Calculated properties

Q: What does r2SCAN+rVV10 give for GaIn₄Mg₁₀Na₅Te₂₀ in I4̄, #82?
A: The net magnetic moment μ is 0.00 μ_B/atom.

Q: What does r2SCAN+D4 give for monoclinic BiLaOS₂?
A: The net magnetic moment μ is 0.00 μ_B/atom.

Q: What does PBEsol give for TiO in P-62m?
A: The net magnetic moment μ is 0.00 μ_B/atom.

Q: What does r²SCAN give for Sc₄Ba₃O₉ in R3̄, #148?
A: The net magnetic moment μ is 0.00 μ_B/atom.

Q: What does r2SCAN+rVV10 give for Ga₁₂La₅Ba₃ in R3̄m, #166?
A: The net magnetic moment μ is 0.02 μ_B/atom.

Task: estimate the r2SCAN+rVV10 result for Bi₂Sr₄Se in I4̄2d, #122.
Answer: net magnetic moment μ 0.00 μ_B/atom

Q: What does HSE06 give for Sc₂Ba₃O₅F₂ in I4mm, #107?
A: The net magnetic moment μ is 0.00 μ_B/atom.

Q: What does r²SCAN give for KBaScPoO6 in P4/nmm?
A: The net magnetic moment μ is 0.00 μ_B/atom.